Compound, Space group, Method, V/N [Å^3/atom]
Y8Ge3Se3S, R-3m, r2SCAN+rVV10, 25.4